KPrF4(100) slab (Pnma), a half layer of F termination above 2 F and F, from the bulk band edges by HSE (remark: 4f levels left out) → electron affinity 0.23 eV
KBiO2 (C2/c), (001) surface, ending in O over KBi, from the bulk band edges by HSE → electron affinity 2.12 eV